{"formula": "Th3CdC", "sg": "Pm-3m", "xc": "DFT-r2SCAN", "volumetric mass density [g/cm^3]": 10.30, "ΔE vs. competing phases [meV atom⁻¹]": 22, "E_coh [eV/atom]": 5.55, "electronic DOS g(E_F) [per eV per atom]": 0.62}
{"formula": "monoclinic KInS2", "sg": "No. 15", "xc": "DFT-r2SCAN", "volumetric mass density [g/cm^3]": 3.19, "ΔE vs. competing phases [meV atom⁻¹]": -64, "E_coh [eV/atom]": 3.46}
{"formula": "tetragonal BaBiO2Br", "sg": "No. 107", "xc": "DFT-r2SCAN", "volumetric mass density [g/cm^3]": 6.66, "E_coh [eV/atom]": 4.31}
{"formula": "NaCuH3", "sg": "Pm-3m", "xc": "DFT-r2SCAN", "volumetric mass density [g/cm^3]": 3.58, "E_coh [eV/atom]": 2.48, "electronic DOS g(E_F) [per eV per atom]": 0.111}
{"formula": "β-Ga2O3", "xc": "r2SCAN+rVV10", "volumetric mass density [g/cm^3]": 5.98, "E_coh [eV/atom]": 5.07, "measured": "density = 5.94 g/cm³ (β), cohesive energy = 4.94 eV per atom (heats of formation)"}
{"formula": "monoclinic HfSe2S", "sg": "No. 11", "xc": "r2SCAN+D4", "volumetric mass density [g/cm^3]": 6.78, "ΔE vs. competing phases [meV atom⁻¹]": -3}
{"formula": "orthorhombic AuI", "sg": "No. 67", "xc": "DFT-r2SCAN", "volumetric mass density [g/cm^3]": 7.71, "ΔE vs. competing phases [meV atom⁻¹]": -31, "E_coh [eV/atom]": 2.43, "measured": "AuI (P42/ncm): cohesive energy = 117.4 kcal/mol (298 K); AuI (tetragonal, P42/ncm): density = 8.25 g/cm³"}
{"formula": "rhombohedral NaHSe", "sg": "No. 160", "xc": "DFT-r2SCAN", "volumetric mass density [g/cm^3]": 2.95, "ΔE vs. competing phases [meV atom⁻¹]": -41, "E_coh [eV/atom]": 2.69}
{"formula": "hexagonal Hg3AsS4Cl", "sg": "No. 186", "xc": "DFT-r2SCAN", "volumetric mass density [g/cm^3]": 6.17, "ΔE vs. competing phases [meV atom⁻¹]": 11, "E_coh [eV/atom]": 2.26}
{"formula": "trigonal Ir3Pt4Cu2", "sg": "No. 164", "xc": "r2SCAN+rVV10", "volumetric mass density [g/cm^3]": 19.50, "ΔE vs. competing phases [meV atom⁻¹]": 40, "E_coh [eV/atom]": 6.23, "electronic DOS g(E_F) [per eV per atom]": 0.76}
{"formula": "hexagonal LiMoN2", "sg": "No. 194", "xc": "DFT-r2SCAN", "volumetric mass density [g/cm^3]": 5.73, "electronic DOS g(E_F) [per eV per atom]": 0.62}
{"formula": "tetragonal ordered RaSr0.5Ca0.5", "sg": "No. 123", "xc": "DFT-PBEsol", "volumetric mass density [g/cm^3]": 4.31, "electronic DOS g(E_F) [per eV per atom]": 1.18}